Compound & Symmetry & Functional & Formation energy [eV per atom] \\
\hline
Ga$_{4}$Ir$_{4}$Ba$_{3}$ & I-43m & DFT-r2SCAN & -0.55 \\
CuIr$_{2}$Ca$_{2}$ & Immm & DFT-r2SCAN & -0.41 \\